| Formula | Symmetry | System | Theory | Remark | Result |
|---|---|---|---|---|---|
| Y2O3 (bulk) | Ia-3 | etch reaction 1/2 Y2O3(s) + 3 HCl(g) + PEt3(g) → YCl3(PEt3)(g) + 1.5 H2O(g) | HSE06-D3(BJ)//r2SCAN+rVV10 | only r2SCAN+rVV10 has a lab check's verdict | net reaction energy per atom removed -0.45 eV |
| the reaction Mo(CH2CHCH2)Cp(CO)2* → Mo(CH2CHCH2)Cp(CO)* + CO* on Mo(111) | - | - | harmonic transition-state theory on rev-vdW-DF2 | this method missed its lab check on barriers; an adsorbate's ring lies on the surface, and has nearly left its metal | log10 of the site-normalized backward rate constant in s⁻¹ at unit coverages, 300 °C 4.2 |
| amorphous InGaZnO4 with 6.9 OH per nm² | - | band of the bend of OH bonded to Ga and Mo (one mode per cell) at the reacting site before the step O-MoO2Cl* + H2O → O-MoO2(OH)* + HCl (earlier: MoO2Cl2 binds at O-H and loses Cl as HCl), 1.2 nm² cell | rev-vdW-DF2 | such values missed their lab check in r2SCAN+rVV10; one small patch, and a learned potential made the glass | ω_harm 878 1/cm |
| clean C54 TiSi2(001) surface | - | surface Ti atom (bonded to 7 Si, and to S of the adsorbate; 0.1 Å below the adsorbate-free surface's top heavy atom) beside adsorbed atomic S, coverage 0.64 per nm² | RPBE ΔSCF on r2SCAN+rVV10 geometries | its lab check passed, but had no case like this; the thin slab distorts; the surface is metastable, as it has a lower form; its calibration, in a metal, may not carry over | Ti 2p3/2 BE (vs. EF, one-point calibration to experiment) 453.86 eV |
| acid-mediated hydrolysis of the silicon–chlorine bond by aqueous H3O⁺ on a halogen-etched silicon surface modeled as a Si(SiH3)3–Cl cluster | - | 1 further explicit water, etchant at 1 mol/L, direct path with no adduct | LC-ωPBE-D3(BJ)/SMD//B3LYP-D4 | this method missed its lab check; the change with temperature is unreliable; rough, as its top isn't a saddle; with so few waters the barrier may be far off | log10 of the per-bond transition state theory rate in s⁻¹ at 80 °C in 1 M etchant -6.0; log10 of the per-bond transition state theory rate in s⁻¹ at 160 °C in 1 M etchant -3.9 |
| hydroxylated Al2O3(0001) of the α phase, with 15.3 bridging OH groups per nm² | - | reaction O-H* + Al2Cl6 → O-Al2Cl5* + HCl (first ligand exchange), 1.37 nm² cell | RPBE//r2SCAN+rVV10 | r2SCAN+rVV10 missed its lab check on barriers; a barrierless path may exist; a higher saddle may lie on the way | activation energy from the adsorbed state 1.06 eV; energy of the transition state with respect to the infinitely separated reactants -0.25 eV |
| Ru(hfac)2(CO)2 adsorbed on Ru(0001) precovered with 5.0 H per nm² | - | 1.59 nm² cell, hfac: hexafluoroacetylacetonate | RPBE//rev-vdW-DF2 | the same calculation in rev-vdW-DF2 missed its lab check on clean surfaces; the search may have missed a lower arrangement of the layer | Ead (negative = bound) 1.41 eV; ΔΔE_ads vs. clean surface (positive = weaker binding) 0.38 eV |
| S_Mo defect 1.7 Å beneath the Si-terminated hexagonal MoSi2(10-11) surface | - | S relaxes off the site | rev-vdW-DF2 | metastable, as the impurity lies lower away from the site | z(S) − z(top atoms of clean surface) 0.31 Å; off-center displacement of S 2.36 Å; distance between S and the closest Si atom 2.14 Å; net Bader charge of S -1.00 e; maximum host-atom displacement 0.93 Å |
| amorphous In-Ga-Zn oxide (In:Ga:Zn = 1:3:2) | - | O atom (neighbours Ga at 1.91 Å (which has 4 O), Zn at 1.96 Å (4 O), Zn at 2.11 Å (4 O), In at 2.20 Å (5 O); 2.18 Å from the defect) at an O vacancy (charge +2; the missing O was bonded to 3 Ga and 1 Zn; nearest metals Ga at 2.1 Å, Ga at 2.3 Å, Ga at 2.3 Å, Zn at 2.4 Å and Ga at 3.0 Å) | r2SCAN with a full core hole | such values missed their lab check; a learned potential made the glass | O K-edge XAS onset shift vs. the same atom in the defect-free structure 0.04 eV; defect-induced shift of the same atom's O K-edge absorption centroid -0.21 eV |
| IrSi | Pnma | interstitial Os | PBEsol on r2SCAN geometries | not checked against measurements | E_sol(Os) vs. bulk Os 3.03 eV |
| Si(100)-(2×1) with two Cl atoms per dimer, one at each end | - | C atom (in C4H12O4Ti; bonded to 3 H and O; one of 4 alike) of reacted Ti(OMe)4 (turned into C4H12ClO4Ti (with Cl from the slab, on Si)), coverage 0.85 per nm² | PBEsol ΔSCF on r2SCAN+rVV10 geometries | not checked against measurements; other products may be lower | core-level C 1s binding-energy shift (relative to C bonded to 3 H and O in gaseous Ti(OMe)4) -0.14 eV |
| W/o-HfO2/W stack in short circuit ((001)-oriented Pca2_1 film, (110)-oriented metal) | - | 10 cation planes thick, bcc W strained to fit the film, abrupt single-domain model, polarization counted from cubic fluorite | PBEsol with a finer k-mesh on r2SCAN+rVV10 geometries | the same calculation in HSE06 missed its lab check | electron barrier Φe at the interface with negative bound polarization charge 1.59 eV; Schottky barrier for electrons ΦBn (P toward the contact) 2.04 eV; Φp (P pointing away from the interface) 2.80 eV; Schottky barrier for holes ΦBp (P toward the contact) 2.35 eV |
| Ti at the Σ5 (310)[001] symmetric tilt grain boundary in bcc W | - | one solute atom per 0.79 nm² | PBEsol | only its sign in r2SCAN was checked against measurements | Δ(2γ_int) per solute atom in the Rice-Wang model, solute at its most stable site on either fracture surface (negative = embrittling) -0.92 eV |
| amorphous In-Ga-Zn-O (In:Ga:Zn = 4:1:1) | - | In atom (bonded to 6 O; to 5 O without the defect; 3.54 Å from the defect) at interstitial H (charge +1; as a hydroxyl; nearest metals Zn at 2.5 Å, In at 2.6 Å, In at 2.6 Å, In at 3.3 Å and Zn at 3.4 Å) | HSE06 on r2SCAN geometries | such values missed their lab check, which had only other elements; a learned potential made the glass; the sign means little, as η is near 1 | indium-115 quadrupolar coupling C_Q 234 MHz |
| BHCl2 adsorbed on Rh(100) | - | - | RPBE//rev-vdW-DF2 | the same calculation in rev-vdW-DF2 missed its lab check | Ead (negative = bound) -0.92 eV; ΔEf (vs. HCl(g), BH3(g), H2(g)) -2.54 eV |
| orthorhombic rhodium silicide | Pnma | random distribution of interstitial carbon, 6.0 per 100 lattice sites | PBEsol | the interstitials may not be on their most stable site; a cell changed shape, which a film might not allow | N(EF) 0.29 states/(eV atom) |
| bulk ZnO (P63mc) in which manganese occupies 2.78% of the zinc positions (impurity density 1.2×10²¹ cm⁻³) | - | periodic array of neutral dopants, at the undoped r2SCAN lattice, no spin-orbit coupling | HSE06 on r2SCAN geometries | not checked against measurements | ratio of doped to pristine conduction band velocity where EF would lie with one electron per dopant, corrected for the array's zone folding 1; Bloch spectral weight of the unfolded CB where EF would lie if each dopant donated one electron 99 %; Mn character of the CB (at EF for 1 e⁻ per dopant) 0.9 %; projection of the pristine host conduction band onto the atom the dopant replaces, at the Fermi energy assuming one electron per dopant 1.3 % |
| (000-1) surface of InN, hydrogen-terminated away from the reaction site | - | reaction C2H5* + H* → C2H6(g) (recombinative desorption) at two neighbouring top atoms (N-C2H5 and N-H), H on three top atoms in four, 1.30 nm² cell | rev-vdW-DF2//r2SCAN+rVV10 | not checked against measurements; its electronic state is in doubt | reaction energy ΔE before by-product desorption, products adsorbed 3.64 eV; desorption energy of the gas-phase product 0.21 eV |
| a regular O atom (as a self-trapping site) near the interface of amorphous HfO2 on amorphous SiO2 | - | 4.6 Å into the amorphous HfO2 from interface 2, at a site bonded to 2 Hf | HSE06 | one site in one model; a metastable level; the glass itself may hold the carrier; the defect moves or rebonds away from this site; not converged with the cell's size; this method missed its lab check; includes rebonding | unrelaxed trap level (+3 → +2, initial-state geometry) above the valence band top of amorphous HfO2 2.60 eV; reorganization energy in the final charge state, q = +3 → +2 1.67 eV; configuration-coordinate difference ΔQ between the +3 and +2 charge states 14.8 amu^½ Å |
| an O vacancy near the interface of amorphous HfO2 on monolayer MoS2 | - | 6.1 Å into the amorphous HfO2 from interface 2, at a site bonded to 3 Hf | HSE06+D3(BJ) | one site in one model | total spin magnetisation in charge state +2 0.00 Bohr magnetons; minimum Hf–Hf distance across the vacancy (q = +2) 3.85 Å |
| the reactant complex of the gas-phase abstraction Rh(Me-amd)(CO)2 + Cl → Rh(CH3NC(CH3)NCH2)(CO)2 + HCl | - | doublet; Me-amd: N,N'-dimethylacetamidinate | r2SCAN-D4//ωB97X-D3(BJ) | not checked against measurements | enthalpy at 298 K with respect to the infinitely separated reactants -186.9 kJ mol⁻¹ |
| cubic purple plague | Fm-3m | free-standing (100) nanofilm (thickness 2.9 nm), 19 atomic layers, both faces Al-terminated, 300 K, current along [001] | PBEsol + non-self-consistent spin-orbit coupling on rescaled r2SCAN geometries | not checked against measurements | ballistic conductance normalised to width 21.8 G₀/nm; ballistic electrical conductance divided by cross-section area 0.584 ×10¹⁵ S/m²; Sharvin conductance per unit area relative to the bulk value 0.883; bulk-normalized conductivity (CRTA, same τ as bulk) 0.683 |
| interstitial Zn near the interface of amorphous SiO2 on amorphous InGaZnO4 (model 2) | - | 0.7 Å into the amorphous SiO2 from interface 1, bonded to 4 O at charge +2, bonded to 4 O at charge 0 | HSE06 | one site in one model; a metastable level; includes a wider rearrangement of the stack; this method missed its lab check | trap energy ET − EV for the +1/0 transition, with respect to the a-InGaZnO4 valence band 2.00 eV; EC − Et (+1/0, a-InGaZnO4) 0.62 eV; trap energy ET − EV for the +1/0 transition, with respect to the a-SiO2 valence band 3.43 eV; EC − Et (+1/0, a-SiO2) 4.04 eV |
| clean InAs(111)B-2×2 | - | reaction Si2H6(g) → SiH3* + SiH3* (dissociative adsorption) at two atoms of one trimer (bare As and bare As), 1.92 nm² cell | rev-vdW-DF2//r2SCAN+rVV10 | not checked against measurements | adsorption energy before reaction (negative if bound) -0.36 eV; energy change on going from the separated reactants to the product -0.44 eV |